Calculated properties

tetragonal TiRu2Al3 [P4/mmm, #123] (at the lattice parameters of TiCo2Al3) was studied in HSE06, where its density of states within about 0.2 eV of the Fermi energy equals 0.458 states/eV per atom.
orthorhombic VWP2 [Imm2, #44] was studied in PBEsol, where its density of states within about 0.2 eV of the Fermi energy equals 0.502 states/eV per atom, its average band velocity magnitude at EF equals 3.976 10⁵ m/s, its GH equals 134.3 GPa, its polycrystalline Young's modulus (Hill) equals 336.2 GPa, its directionally averaged bare plasma frequency equals 4.141 eV and its directionally averaged resistivity–mean free path product equals 12.81 10⁻¹⁶ Ω m².
Within SCAN, hexagonal iron monoboride [P-6m2, #187] ((11-20) in-plane biaxial strain of +2.25%, no out-of-plane cell relaxation) is found to have a density of states within about 0.2 eV of the Fermi energy of 0.424 states/eV per atom, an average band velocity magnitude at EF of 3.771 10⁵ m/s, an E_strain of 18.62 meV atom⁻¹ and an average in-plane stress (σxx + σyy)/2 (tensile > 0) of 16.17 GPa.
orthorhombic LiAl3 [Cmmm, #65] (at the lattice parameters of ZnAl3) was studied in HSE06, where its density of states within about 0.2 eV of the Fermi energy equals 0.358 states/eV per atom and its average band velocity magnitude at EF equals 10.81 10⁵ m/s.
Within LDA (VWN), orthorhombic NbRuNiCu [Pmmm, #47] is found to have a density of states within about 0.2 eV of the Fermi energy of 0.288 states/eV per atom and an average band velocity magnitude at EF of 3.601 10⁵ m/s.
Within MS2, hexagonal Ti4AuInC2 [P-6m2, #187] (remark: doubtful: the average over energy may be far from the value at the Fermi level itself, and can even change the other way) is found to have a density of states within about 0.2 eV of the Fermi energy of 0.656 states/eV per atom.
orthorhombic ordered Ba0.5Sr0.5CoGaSn2 [Amm2, #38] (at the lattice parameters of BaSrPt2Ga2Sn4) was studied in rMS-RPBEl, where its density of states within about 0.2 eV of the Fermi energy equals 0.680 states/eV per atom.
hexagonal Nb4RuAlN2 [P-6m2, #187] was studied in HSE06, where its density of states within about 0.2 eV of the Fermi energy equals 0.403 states/eV per atom.
Within HSE06, rhombohedral BaAgCuSi [R3m, #160] is found to have a density of states within about 0.2 eV of the Fermi energy of 0.292 states/eV per atom and an average band velocity magnitude at EF of 7.188 10⁵ m/s.
Within HSEsol, Ti2InSi [P4/mmm] is found to have a density of states within about 0.2 eV of the Fermi energy of 0.323 states/eV per atom.
Within mBEEF, orthorhombic HfPtNiCu [Pmmm, #47] is found to have a density of states within about 0.2 eV of the Fermi energy of 0.682 states/eV per atom and an average band velocity magnitude at EF of 3.280 10⁵ m/s.
orthorhombic Ag4Al3 [Immm, #71] (+1% equibiaxial strain in (001)) was studied in vdW-DF-cx, where its density of states within about 0.2 eV of the Fermi energy equals 0.276 states/eV per atom.
Within HSE06, tetragonal Ru2IrNi2Al5 [P4mm, #99] is found to have a density of states within about 0.2 eV of the Fermi energy of 0.265 states/eV per atom.
tetragonal Mg2NbPd3 [P4/mmm, #123] (+1% equibiaxial strain in (100)) was studied in HSE06, where its density of states within about 0.2 eV of the Fermi energy equals 0.355 states/eV per atom, its E_strain equals 1.680 meV atom⁻¹ and its average in-plane stress (σxx + σyy)/2 (tensile > 0) equals 1.842 GPa.
Within HSE12+SOC, tetragonal titanium monosilicide [P4/mmm, #123] is found to have a density of states within about 0.2 eV of the Fermi energy of 0.346 states/eV per atom and an average band velocity magnitude at EF of 6.159 10⁵ m/s.
rhombohedral Co2NiIn2 [R3m, #160] (at the lattice parameters of Co2NiAl2) was studied in r2SCAN, where its density of states within about 0.2 eV of the Fermi energy equals 0.791 states/eV per atom, its degree of spin polarisation around EF equals -54.86 % and its maximum atom-resolved spin moment equals 1.443 Bohr magnetons.
Within MS2, AgGe2SiP4 [Fmm2] is found to have a density of states within about 0.2 eV of the Fermi energy of 0.153 states/eV per atom.
Within BEEF-vdW, tetragonal Pt4Pd3In [I4/mmm, #139] (at the lattice parameters of Pt4Pd3Al) is found to have a density of states within about 0.2 eV of the Fermi energy of 1.254 states/eV per atom.
Within r2SCAN, tetragonal BaLaZr2O5 [P4/mmm, #123] is found to have a density of states within about 0.2 eV of the Fermi energy of 0.203 states/eV per atom.
Within WC, cubic Cu2Ge [Fm-3m, #225] is found to have a density of states within about 0.2 eV of the Fermi energy of 0.374 states/eV per atom and an average band velocity magnitude at EF of 10.52 10⁵ m/s.
Within r2SCAN, trigonal Hf2ZrTaN4 [P3m1, #156] is found to have a density of states within about 0.2 eV of the Fermi energy of 0.336 states/eV per atom.
Within AM05, orthorhombic NiSn [Pmmn, #59] is found to have a density of states within about 0.2 eV of the Fermi energy of 0.400 states/eV per atom and an average band velocity magnitude at EF of 5.704 10⁵ m/s.
cubic ScCu4Cd [F-43m, #216] (+2.4% equibiaxial strain in (110)) was studied in optPBE-vdW, where its density of states within about 0.2 eV of the Fermi energy equals 0.499 states/eV per atom, its E_strain equals 9.510 meV atom⁻¹ and its average in-plane stress (σxx + σyy)/2 (tensile > 0) equals 4.233 GPa.
tetragonal BaZn2PtAu [I4mm, #107] was studied in PBEsol, where its density of states within about 0.2 eV of the Fermi energy equals 0.422 states/eV per atom, its GH equals 18.85 GPa, its polycrystalline Young's modulus (Hill) equals 52.32 GPa, its elastic constant C11 equals 105.8 GPa, its elastic constant C12 equals 46.46 GPa and its elastic constant C13 equals 76.30 GPa.